DFT results

When SrLaFeSnO6 (No. 7) is calculated with GGA-PBEsol (remark: not the ground state), the lowest zone-centre optic mode frequency (negative when imaginary) is 85.08 cm-1.

When CuPt-ordered Ga2PAs (at 1.5 GPa) is calculated with GFN1-xTB (tight binding), the lowest zone-centre optic mode frequency (negative when imaginary) is 56.69 cm-1.

We ran HSE on TiPt2Al (P4/mmm) (-3% biaxial strain in the (001) plane) and found that its lowest zone-centre optic mode frequency (negative when imaginary) is 78.34 cm-1.

We ran MACE-MPA-0 (machine-learned potential) on VHg (No. 11) and found that its lowest zone-centre optic mode frequency (negative when imaginary) is 30.23 cm-1.

When RbBeSb (No. 194) is calculated with PET-OMAD-S (machine-learned potential), the lowest zone-centre optic mode frequency (negative when imaginary) is 45.78 cm-1.

We ran GGA-PBEsol on Pd2Sn3 (No. 194) and found that its lowest zone-centre optic mode frequency (negative when imaginary) is 43.73 cm-1.

When TiMoCN (No. 123) is calculated with r²SCAN, the lowest zone-centre optic mode frequency (negative when imaginary) is 178.1 cm-1.

We ran PET-OMat-S (machine-learned potential) on Sc2Cu2S5 (No. 84) and found that its lowest zone-centre optic mode frequency (negative when imaginary) is -60.38 cm-1.

We ran SevenNet-0 (machine-learned potential) on Ru6AgCu (C2/m) (remark: doubtful: it relaxed to a cell whose proportions differ from the given one's by over 8%) and found that its lowest zone-centre optic mode frequency (negative when imaginary) is 51.86 cm-1.

We ran PET-OMat-S (machine-learned potential) on PdNi2 (No. 12) and found that its lowest zone-centre optic mode frequency (negative when imaginary) is 136.2 cm-1.

When RbH3Cu2S2O10 (C2/m) is calculated with SevenNet-0 (machine-learned potential) (remark: not the ground state), the lowest zone-centre optic mode frequency (negative when imaginary) is -375.1 cm-1.

When Mg2CoSn (No. 194) is calculated with PET-OMat-S (machine-learned potential), the lowest zone-centre optic mode frequency (negative when imaginary) is 77.02 cm-1.